| formula | space group | system | functional | result |
|---|---|---|---|---|
| stishovite (silicon dioxide) | P42/mnm | +2.25% [001]/[110] shear strain | DFT (PBE) | total energy per atom referenced to zero strain 2.908 meV/atom; shear stress σs 5.163 GPa |
| AuCl6Cu5 | R3 | - | DFT (PBE) | mean atomic volume 20.9 Å³ per atom |